DFT results

We ran r2SCAN molecular dynamics on the recoil ejection of N from the surface of GaN(0001), with H on three in four of the top Ga atoms (kick along the outward normal to the N atom, which has 4 N-Ga bonds to the surface and lies 2.31 Å below the highest atom, 1.05 nm² cell at 0 K) (remark: not checked against measurements; from the kinematics of one elastic head-on hit from behind, so not a sputtering threshold) and found that its minimum He ion energy needed to transfer the threshold recoil energy is 16.8 eV, its minimum Ne ion energy needed to transfer the threshold recoil energy is 12.0 eV, its minimum Ar ion energy needed to transfer the threshold recoil energy is 15.1 eV, its minimum Kr ion energy needed to transfer the threshold recoil energy is 23.7 eV, its minimum Xe ion energy needed to transfer the threshold recoil energy is 33.3 eV and its min. e-beam energy for threshold recoil is 69.5 keV.
We ran r2SCAN molecular dynamics on the recoil ejection of O from the surface of reconstructed F-terminated a-HfO2 surface (oxygen at a depth of 2.49 Å from the slab's highest atom, attached through 2 O–Hf bonds, recoiling perpendicularly outward, 0 K, 1.19 nm² cell) (remark: not checked against measurements; a learned potential made the glass; from the kinematics of one elastic head-on hit from behind, so not a sputtering threshold) and found that its minimum He ion energy needed to transfer the threshold recoil energy is 19.7 eV, its minimum Ne ion energy needed to transfer the threshold recoil energy is 12.8 eV, its minimum Ar ion energy needed to transfer the threshold recoil energy is 15.5 eV, its minimum Kr ion energy needed to transfer the threshold recoil energy is 23.5 eV, its minimum Xe ion energy needed to transfer the threshold recoil energy is 32.6 eV and its min. e-beam energy for threshold recoil is 85.1 keV.
When the recoil ejection of N from the surface of (0001)-oriented ruthenium with 1.3 × 10¹⁴ nitrogen atoms/cm² added to its bare surface (N recoil perpendicular to and away from the surface, outermost site, 3 N–Ru surface bonds, cell area 0.76 nm², 0 K) is calculated with r2SCAN molecular dynamics (remark: this method missed its lab check on differences between elements' cohesive energies; from the kinematics of one elastic head-on hit from behind, so not a sputtering threshold), the minimum He ion energy needed to transfer the threshold recoil energy is 9.27 eV, the minimum Ne ion energy needed to transfer the threshold recoil energy is 6.63 eV, the minimum Ar ion energy needed to transfer the threshold recoil energy is 8.34 eV, the minimum Kr ion energy needed to transfer the threshold recoil energy is 13.1 eV, the minimum Xe ion energy needed to transfer the threshold recoil energy is 18.4 eV and the min. e-beam energy for threshold recoil is 39.4 keV.
When the recoil ejection of Br from the surface of initially clean Ge(100)-p(2×2) (asymmetric dimers) with 3.1 Br/nm² added (bromine at the very top of the slab, attached through 1 Br–Ge bond, recoiling perpendicularly outward, 0 K, 1.28 nm² cell) is calculated with r2SCAN molecular dynamics (remark: this method missed its lab check on differences between elements' cohesive energies; from the kinematics of one elastic head-on hit from behind, so not a sputtering threshold), the minimum He ion energy needed to transfer the threshold recoil energy is 20.8 eV, the minimum Ne ion energy needed to transfer the threshold recoil energy is 5.87 eV, the minimum Ar ion energy needed to transfer the threshold recoil energy is 4.25 eV, the minimum Kr ion energy needed to transfer the threshold recoil energy is 3.78 eV, the minimum Xe ion energy needed to transfer the threshold recoil energy is 4.02 eV and the min. e-beam energy for threshold recoil is 123 keV.
When the recoil ejection of O from the surface of (111)-oriented aluminum with 3.6 × 10¹⁴ oxygen atoms/cm² added to its bare surface (O recoil perpendicular to and away from the surface, outermost site, 3 O–Al surface bonds, cell area 0.83 nm², 0 K) is calculated with r2SCAN molecular dynamics (remark: this method missed its lab check on differences between elements' cohesive energies; from the kinematics of one elastic head-on hit from behind, so not a sputtering threshold), the minimum He ion energy needed to transfer the threshold recoil energy is 14.1 eV, the minimum Ne ion energy needed to transfer the threshold recoil energy is 9.18 eV, the minimum Ar ion energy needed to transfer the threshold recoil energy is 11.1 eV, the minimum Kr ion energy needed to transfer the threshold recoil energy is 16.8 eV, the minimum Xe ion energy needed to transfer the threshold recoil energy is 23.4 eV and the min. e-beam energy for threshold recoil is 62.2 keV.
We ran r2SCAN molecular dynamics on the recoil ejection of H from the surface of clean Si(100)-p(2×2) (buckled dimers) + 0.8 HBr/nm² (PKA: H with 1 H–Si bond to the surface, depth from topmost atom: 0.63 Å, direction: outward normal, cell: 1.18 nm², temperature: 0 K) (remark: this method missed its lab check on differences between elements' cohesive energies; from the kinematics of one elastic head-on hit from behind, so not a sputtering threshold) and found that its minimum He ion energy needed to transfer the threshold recoil energy is 5.59 eV, its minimum Ne ion energy needed to transfer the threshold recoil energy is 19.8 eV, its minimum Ar ion energy needed to transfer the threshold recoil energy is 37.4 eV, its minimum Kr ion energy needed to transfer the threshold recoil energy is 76.4 eV, its minimum Xe ion energy needed to transfer the threshold recoil energy is 119 eV and its min. e-beam energy for threshold recoil is 1.65 keV.
We ran r2SCAN molecular dynamics on the recoil ejection of F from the surface of (110)-oriented tungsten with 28.3 × 10¹⁴ fluorine atoms/cm² added to its bare surface (fluorine at the very top of the slab, attached through 1 F–W bond, recoiling perpendicularly outward, 0 K, 0.85 nm² cell) (remark: this method missed its lab check on differences between elements' cohesive energies; from the kinematics of one elastic head-on hit from behind, so not a sputtering threshold) and found that its minimum He ion energy needed to transfer the threshold recoil energy is 11.5 eV, its minimum Ne ion energy needed to transfer the threshold recoil energy is 6.60 eV, its minimum Ar ion energy needed to transfer the threshold recoil energy is 7.55 eV, its minimum Kr ion energy needed to transfer the threshold recoil energy is 10.9 eV, its minimum Xe ion energy needed to transfer the threshold recoil energy is 14.9 eV and its min. e-beam energy for threshold recoil is 54.2 keV.